Computed values

compound & symmetry & system & method & remark & result \\
\hline
MgNa$_2$SiS$_4$ & I-42m & - & PBEsol & - & ⟨ε$_∞$⟩ 4.781; directionally averaged long-wavelength refractive index 2.187; Δn (n$_e$ − n$_o$) 0.108 \\
Ru$_4$V$_3$Ti & Im-3m & - & r2SCAN+SOC & - & net magnetic moment μ 0.30 Bohr magnetons per atom \\
CuAu-ordered GaAlN2 & P-4m2 & - & DD-r2SCANH & - & theoretical minimum direct energy gap 4.781 eV \\
Ga$_2$MgGe & P4/mmm & - & r2SCAN & doubtful: it relaxed to a cell whose proportions differ from the given one's by over 8% & lowest zone-center optical phonon frequency (negative if imaginary) -82.54 cm⁻¹ \\
MnTe$_5$ & P2/m & - & HSE06 & - & theoretical E$_g$ 0.00 eV \\
Al$_3$PAs$_2$ & Imm2 & - & MS2 & - & theoretical E$_g$ 1.79 eV \\
Ga$_2$Se$_2$Te & Immm & - & PBEsol & without LO-TO splitting & top zone-centre optical mode 218 cm⁻¹ \\
ZnHgTi2O6 & R3 & +2.4% uniaxial strain along [0001], other dimensions held & r2SCAN & - & average nearest-neighbour interatomic distance 1.939 Å; distance from titanium to the closest atom in its first coordination shell 1.880 Å; first-shell Ti bond distance (max.) 2.108 Å \\
YRuGa & P-6m2 & - & r2SCAN & - & ΔE$_f$ -0.52 eV atom⁻¹ \\
LaTaO$_4$ (lanthanum tantalate) & I4$_1$/a & (001) biaxial strain, ε = +3.6% & PET-OMat-S (machine-learned potential) & - & lowest zone-center optical phonon frequency (negative if imaginary) 82.21 cm⁻¹ \\
Cd2HgSe3 & Cc & +0.75% biaxial strain in the (001) plane & r2SCAN & - & lowest zone-center optical phonon frequency (negative if imaginary) 24.10 cm⁻¹ \\
RbMgBiCl6 & P312 & - & PBEsol & - & C$_{33}$ 13.74 GPa; C$_{44}$ 6.41 GPa; polycrystalline Poisson's ratio ν (Hill average) 0.326; aggregate compressional wave velocity V$_P$ 2.734 km s⁻¹; transverse wave speed c$_T$ in a polycrystalline solid 1.390 km s⁻¹; Debye temperature (elastic) 146.4 K \\
LuScTi4Co6 & I4/mmm & at 7.5 GPa & r2SCAN & - & lowest zone-center optical phonon frequency (negative if imaginary) 100.0 cm⁻¹ \\
AlNi$_2$Ta & P4/mmm & - & PET-OMat-S (machine-learned potential) & - & volume per atom 13.1 Å³ per atom \\
Sr2CaO3 & P-3m1 & - & r2SCAN & - & ΔE$_f$ -3.07 eV atom⁻¹ \\
TiZn$_6$O$_8$ & Fm-3m & uniaxial strain ∥ [111]: +1.5% & MN12-L & - & theoretical E$_g$ 1.74 eV \\